Simulation summary

We ran rev-vdW-DF2 on TiI4/I-covered γ-TiAl(110) (Al-terminated, 6.6 I/nm²) (lateral cell area: 1.37 nm²) (remark: this method missed its lab check on clean surfaces; the surface itself rearranges; may include a further rebuilding of the surface) and found that its adsorption energy (negative values indicate binding) is -0.54 eV. We ran r2SCAN+rVV10 on SiH3(NMe2) adsorbed on bare monoclinic WO3(001) (non-dissociative adsorption, θ = 0.92 nm⁻²) (remark: not checked against measurements; at best metastable, as a reacted form is lower in r2SCAN+rVV10) and found that its E_ads (negative for stable adsorption) is -0.92 eV. We ran r2SCAN+rVV10//rev-vdW-DF2 on SiHF3 adsorbed on the Rh (100) facet (remark: the same calculation in rev-vdW-DF2 missed its lab check; some starts fell apart, so it may be short-lived) and found that its adsorption energy (negative values indicate binding) is -0.34 eV and its formation energy w.r.t. HF(g) + SiH4(g) + H2(g) is -4.49 eV. When MoO2Br2 adsorbed on the Si-terminated Mo5Si3(110) surface is calculated with RPBE//rev-vdW-DF2 (remark: the same calculation in rev-vdW-DF2 missed its lab check), the adsorption energy (negative values indicate binding) is -0.96 eV and the ΔE_f [Mo(s), HBr(g), H2O(g), H2(g) reference] is -1.83 eV. We ran rev-vdW-DF2 on CH3CH2I adsorbed on Ru(0001) precovered with 0.6 cymene per nm² (1.59 nm² cell, cymene: p-cymene) (remark: this method missed its lab check on clean surfaces) and found that its adsorption energy (negative values indicate binding) is -1.34 eV. When CH4 adsorbed on GaN(10-10) with one OH on each top Ga and one H on each top N (non-dissociative adsorption, θ = 1.01 nm⁻²) is calculated with HSE06-D3//r2SCAN+rVV10 (remark: not checked against measurements), the E_ads (negative for stable adsorption) is -0.20 eV. When adsorbed SiH3CH3 on Si-terminated Mo3Si(110) carrying 11.1 pre-adsorbed C per nm² (lateral cell area: 1.35 nm²) is calculated with r2SCAN+rVV10//rev-vdW-DF2 (remark: the same calculation in rev-vdW-DF2 missed its lab check on clean surfaces; the surface itself rearranges; the layer rearranges into a lower form than its reference; an adsorbed state may be short-lived; it may split as it lands; the layer has a lower arrangement that the search missed; may include a further rebuilding of the surface), the adsorption energy (negative values indicate binding) is -0.45 eV. When Si2H6/CoSi2(111) (Si-terminated) with 2.7 Cp/nm² preadsorbed (lateral cell area: 1.49 nm²) is calculated with rev-vdW-DF2 (remark: this method missed its lab check on clean surfaces; the search may have missed a lower arrangement of the layer), the adsorption energy (negative values indicate binding) is -0.36 eV. When CH3 on the (110) surface of molybdenum precovered with 12.5 CO species per nm² (lateral cell area: 1.12 nm²) is calculated with rev-vdW-DF2 (remark: this method missed its lab check on clean surfaces), the adsorption energy (negative values indicate binding) is -1.51 eV and the ΔΔE_ads vs. clean surface (positive = weaker binding) is 1.17 eV. When Ta(NtBu)(NEt2)3 adsorbed on Si(110), with one H on each top Si atom (non-dissociative adsorption, θ = 0.60 nm⁻²) is calculated with HSE06-D3//r2SCAN+rVV10 (remark: not checked against measurements), the E_ads (negative for stable adsorption) is -0.96 eV. We ran RPBE//rev-vdW-DF2 on H2O adsorbed on silicon-terminated IrSi(011) (lattice axes b < a < c) with a precoverage of 15.3 Si per nm² (lateral cell area: 1.57 nm²) (remark: the same calculation in rev-vdW-DF2 missed its lab check on clean surfaces; the surface itself rearranges; the layer is metastable) and found that its adsorption energy (negative values indicate binding) is -0.09 eV and its ΔΔE_ads vs. clean surface (positive = weaker binding) is 0.23 eV. We ran rev-vdW-DF2//r2SCAN+rVV10 on N2H4 adsorbed on bare rutile SnO2(110) (coverage 0.78 per nm², intact) (remark: depends on the slab's thickness) and found that its E_ads (negative for stable adsorption) is -2.25 eV.